Simulation summary

Calculations on Cd2SeS (space group Cmmm) with MACE-MPA-0 (machine-learned potential) yield a ΔE_mix vs. P42/mnm CdS and P42/mnm CdSe of 0.667 meV atom⁻¹.

Calculations on BeHgS2 (space group I-42d) with PET-MAD-S 1.6+D3(BJ) (machine-learned potential) yield a θ_D from the mean sound velocity of 302.4 K.